{"compound": "Ca1 Ir1 Sn2", "space_group": "#63", "system": "(1 1 2) surface plane", "method": "r2SCAN", "WF [eV]": 3.93}